Computed values

| compound | symmetry | system | method | remark | result |
|---|---|---|---|---|---|
| tetragonal Al2AsBi | No. 115 | - | PBE | - | bulk modulus B 47 GPa |
| tetragonal Sr2ZrSnO6 | No. 87 | - | SevenNet-l3i5+D3(BJ) (machine-learned potential) | - | wavenumber of the lowest-lying optical phonon at the Brillouin zone centre (negative if imaginary) -91.31 1/cm |
| h-BN | P63/mmc | +2.4% uniaxial strain along [11-20] | rev-vdW-DF2 | - | E(ε) − E(0) 12.76 meV per atom; stress along the uniaxial loading direction (positive for tension) 19.00 GPa |
| K4Cd2CS2 | P4/mmm | at 2 GPa | PBE | - | relative change in volume ΔV/V0 -8.725 % |
| rhombohedral InGa2AlSb4 | No. 160 | - | PET-MAD-S 1.6 (machine-learned potential) | - | average volume per atom 30.5 A^3/atom |
| RbCaHfNbO6 | F-43m | - | LDA | - | ΔHf -3.28 eV/atom |
| Fe5Co2MnNi2 | P4/mmm | -1% uniaxial strain along [100] | PBEsol | - | magnetization M 1.88 μ_B/atom |
| trigonal ordered In0.5Ga0.5Sb | No. 156 | - | PBEsol | without LO-TO splitting | highest phonon wavenumber at q = 0 (without LO–TO splitting) 204 1/cm |